GLLB-SC predicts that the (110) facet of chalcopyrite copper aluminum ditelluride (film thickness 6.4 Å) has a computed minimum direct band gap of 0.832 eV. In the lab, bulk CuAlTe2 (I-42d) shows a band gap of 2.06 eV (approximate).

rev-vdW-DF2 gives a 2D form of SnPtS₂TeSe (remark: doubtful: it includes the strain energy of another functional's geometry) an E_mix (reference: SnPtS₂Se₂ and SnPtS₂Te₂ sheets of the same type) of 0.653 meV/atom.

PBE gives ZnSiPAs (R3m) a density of states N(E) averaged over approximately EF ± 0.4 eV of 0.257 states/eV per atom.

PBEsol predicts that HfScW₂Mo₂ (#44) has a volume per atom of 17.7 Å^3/atom.

PBEsol gives the (100) facet of GaAlN₂ (#31) (film thickness 7.9 Å) an ionisation energy of 5.79 eV.

PBEsol predicts that a film with its surfaces parallel to the (110) planes of zirconium silicate (around 9 Å in thickness) has a unit-cell edge length a of 5.553 Å, a unit cell dimension b of 5.553 Å, an average nearest-neighbour interatomic distance of 1.721 Å and a separation of the outermost nuclei along the surface normal of 8.902 Å.

revPBE gives the (112̄0) facet of Rb₂PdC₂ (#164) (film thickness 10.7 Å) (remark: doubtful: it includes the strain energy of another functional's geometry) a specific surface energy of 0.24 J/m^2.

PBE+D3(BJ) gives a sheet of BiSbSe3 (R3m) (1 layer) (remark: doubtful) an ionisation energy of 5.61 eV.

optB88-vdW gives the (001) surface of rock-salt NbC (Fm-3m) (4.4 Å film) a computed band gap Eg of 0.00 eV. In the lab, bulk NbC (NaCl type, Fm-3m) shows a band gap of 0 eV (a metal, no gap).

PBEsol predicts that Hf₃ZrSi₄Se₂S₂ (#107) has a ρ of 7.804 g/cm³, an average nearest-neighbour interatomic distance of 2.614 Å, a unit-cell edge length a of 4.982 Å, a unit cell dimension c of 16.48 Å, a mean separation ⟨d⟩ between zirconium and its 9 closest neighbors of 2.741 Å and a mean separation ⟨d⟩ between hafnium and its 9 closest neighbors of 2.757 Å.

HSE06@PBE predicts that a gold-on-beryllium substitution in beryllium bromide (#152) (substituted fraction x = 1/9) has a computed widest DOS gap near the Fermi level EF of 3.546 eV, a computed energy of the lowest unoccupied state relative to the highest occupied state of 0.923 eV, a total magnetic moment per cell of 1 μ_B and a maximum local spin moment of 0.310 μ_B.

PBEsol predicts that a selenium-on-chlorine substitution in matlockite-type SrFCl (substituted fraction x = 1/8) has a total magnetic moment per cell of 0.998 μ_B and a maximum local spin moment of 0.477 μ_B.